Q: What does r2SCAN give for Sc₃Au₂Hg₃ (space group #189)?
A: The volume-normalized absorption cross section of a small nanosphere in water (400–700 nm) is 19 μm²/μm³ and the volume-normalized absorption cross section of a small nanosphere in water (700–1350 nm) is 5.1 μm²/μm³.